Calculated properties

Q: What does r²SCAN give for SnGePbSi5 (space group Cm)?
A: The lattice constant a is 8.137 Å, the b-axis length is 8.211 Å and the c-axis length is 5.793 Å.

Task: estimate the r²SCAN result for KNaSr2Br6 (space group No. 146).
Answer: calculated largest energy gap near the Fermi level 5.210 eV and calculated HOMO-LUMO gap 5.210 eV

Task: estimate the PBEsol result for BaRhPdSb2 (space group P4/nmm).
Answer: N(E) within ~0.2 eV of EF 0.554 states/eV per atom

Q: What does HISS+SOC give for a two-dimensional (2D) nanosheet of Bi5SbS3Te6 (space group No. 8) (layer number N = 1)?
A: The calculated energy band gap is 0.57 eV.

Task: estimate the r²SCAN result for the (1 1 0) surface plane of ScHfRhZn (space group No. 99) (9.1 Å thick film).
Answer: N(E) within ~0.2 eV of EF 0.662 states/eV per atom

Q: What does r²SCAN give for neutral V_C (next to 4 Ta and 2 Zr) in ZrTa3C4 (space group No. 139) (32-atom supercell)?
A: The mean outward displacement of first-shell atoms from the defect site is 0.067 Å and the greatest distance moved by any host atom is 0.127 Å.

Q: What does PBEsol give for Ba2SeS3 (space group No. 1) (remark: doubtful)?
A: The me* is 0.26 m₀.

Task: estimate the r2SCAN+SOC result for the (1 0 0) surface plane of SrRh2Sn2 (space group No. 129) (6.8 Å thick film).
Answer: N(E) within ~0.2 eV of EF 0.594 states/eV per atom